Calculated properties

r²SCAN predicts that a Zn atom (bonded to 4 O; 1.99 Å from the defect) at an O vacancy (charge +2; the missing O was bonded to 4 Zn; nearest metals Zn at 1.8 Å, Zn at 1.9 Å, Zn at 2.0 Å, Zn at 2.1 Å and Zn at 3.0 Å) in amorphous indium-zinc oxide (1:3 In:Zn) (remark: not checked against measurements; a learned potential made the glass; without the cell's charged background, about 0.2 eV higher per unit of positive charge; with the core hole its sign may differ) has an initial-state contribution to the Zn 1s binding energy shift from the average over Zn atoms in the defect-free film of -0.10 eV and an initial-state zinc 1s core-electron binding energy minus that of the same atom without the defect of -0.03 eV.